{"compound": "TiSn4S10", "space_group": "C2/m", "method": "PET-MAD-S 1.6+D3(BJ) (machine-learned potential)", "remark": "without LO-TO splitting", "highest optical phonon frequency at Γ [cm⁻¹]": 362}
{"compound": "ordered Hf0.5Zr0.5RuSb", "space_group": "R3m", "method": "PET-OMAD-S (machine-learned potential)", "remark": "without LO-TO splitting", "highest optical phonon frequency at Γ [cm⁻¹]": 179}
{"compound": "MoGeSi(110) slab", "space_group": "C2/m", "system": "9.0 Å thin film", "method": "r2SCAN", "workfunction [eV]": 4.98}
{"compound": "TaTiAl8(110) slab", "space_group": "P2/m", "system": "7.6 Å thin film", "method": "PBE", "workfunction [eV]": 4.17}
{"compound": "NaBiF4", "space_group": "R-3m", "method": "r2SCAN", "theoretical minimum direct band gap [eV]": 5.018}
{"compound": "HfGeTe4(110) slab", "space_group": "Cmc2_1", "system": "11.5 Å thin film", "method": "PBE", "average nearest-neighbor distance [Å]": 2.742, "film thickness (nucleus to nucleus) [Å]": 11.55, "minimum interatomic distance [Å]": 2.583}
{"compound": "FeCoB2", "space_group": "Pmn21", "system": "(100) surface, 9.0 Å film", "method": "PBEsol", "average DOS within approximately ±0.2 eV of the Fermi level [states/eV per atom]": 0.593, "near-EF spin polarization [%]": -55.46, "largest single-site spin moment (m_max) [Bohr magnetons]": 1.936}
{"compound": "sinoite (Si2N2O)", "system": "Ga(Si) defect, 1 of 12 replaced", "method": "BLYP", "remark": "doubtful", "cell spin magnetic moment [Bohr magnetons]": 0.226, "largest single-site spin moment (m_max) [Bohr magnetons]": 0.038}